Computed values

Within r2SCAN+rVV10//rev-vdW-DF2, the reaction Rh(cod)(Cp)* → Rh(cyclo[CCHCHCHCH])(cod)* + H* on Rh(111) precovered with 5.7 NH per nm² (1.57 nm² cell, cod: 1,5-cyclooctadiene) (remark: the same calculation in rev-vdW-DF2 missed its lab check on clean surfaces' barriers; the slab's lower magnetic state isn't used) is found to have an activation barrier from the adsorbed reactant of 0.75 eV.
Within PBEsol on rescaled r2SCAN geometries, tetragonal TaP [I4₁md] (remark: not checked against measurements) is found to have a bulk ballistic conductance per area at 300 K (along [110]) of 0.0543 ×10¹⁵ S/m².
Within ωB97M-V/SMD//B3LYP-D4 with no outer waters, the aqueous conversion of [Sn(C2H8N2)(H2O)2]²⁺ (distorted seesaw, singlet, ligand bound by 2 amine N) to [Sn(C2H9N2)(OH)(H2O)3]²⁺ (square pyramidal, singlet, ligand bound by 1 amine N, protonated at amine N) (balanced by liquid water; ligand, in any protonation state: ethylenediamine) (remark: not checked against measurements) is found to have a standard Gibbs energy change at 25 °C of 21.9 kJ/mol.
Within ωB97M-V/SMD//B3LYP-D4, the first transition state in the aqueous cleavage of the B-O bond of B(OH)2-OSi(OH)3 (a cluster model of borosilicate glass) by H2F3⁻ (3 further explicit waters, etchant at 1 mol/L, associative path; at this point: B-F forms and H transfer) is found to have a B-O Wiberg bond order (bond to the leaving group) of 0.89, an intrinsic atomic orbital charge on the central B of 0.93 e, an intrinsic atomic orbital charge on the leaving O of -0.88 e and a B-F Wiberg bond order (forming bond) of 0.26.